DFT results

At the r²SCAN level, Sr2Ca2AsBiO (space group I4mm, no. 107) (-1.5% isotropic strain within the (110) plane) shows an electron effective mass m* of 0.23 m_e.
At the LDA (VWN) level, AlMo (space group R-3m) shows a N(E) within ~0.4 eV of EF of 0.688 states/eV per atom.
According to GGA-PBEsol, Sc2Pd2Pb (space group P4/mbm) (+1.5% biaxial strain in the (110) plane) has a mean atomic volume of 19.3 Å3/atom.
According to PET-OMat-S (machine-learned potential), SrCaNb2O6 (space group Pmn21, no. 31) (+0.75% [010] uniaxial strain) has a strain energy Es of 0.365 meV per atom and an applied uniaxial stress (σ > 0 for tension) of 1.158 GPa.
At the PET-OMat-S+D3(BJ) (machine-learned potential) level, C10H4Cl2N4Te4 (space group P21/c, no. 14) (remark: doubtful: it relaxed to a cell whose proportions differ from the given one's by over 8%) shows a heat of formation of 0.14 eV atom⁻¹.
At the HSE level, Sn4GaS8 (space group F-43m, no. 216) (remark: without LO-TO splitting) shows a maximum zone-center phonon frequency (no LO-TO splitting) of 316 1/cm.
According to DFT-LDA, NbCrP (space group P-62m, no. 189) (remark: doubtful: it includes the strain energy of another functional's geometry) has a heat of formation of -0.81 eV atom⁻¹.
At the r²SCAN level, GaIn4AsSb4 (space group R3m, no. 160) (uniaxial ε_[0001] = +1.5%, ε⊥ = 0) shows a N(E) within ~0.2 eV of EF of 0.058 states/eV per atom, a strain energy Es of 2.013 meV per atom and an applied uniaxial stress (σ > 0 for tension) of 1.332 GPa.
At the rVV10 level, C18H10Cl2Bi2 (space group P21/c, no. 14) shows an electron effective mass m* of 1.64 m_e.
According to HSE, SrSc2S4 (space group I422, no. 97) has a calculated band gap of 2.81 eV.
According to HSE, W5Mn (space group Cmmm, no. 65) has a total magnetic moment per atom of 0.39 Bohr magnetons per atom.
At the r2SCAN+rVV10 level, TiZrVTe6 (space group Cm) shows a lattice parameter a of 14.87 Å, a unit cell dimension b of 3.813 Å, a cell parameter along the c axis of 9.441 Å, a ρ of 6.266 g/cm³, a mean NN distance of 2.778 Å and a β (conventional cell) of 108.9 degrees.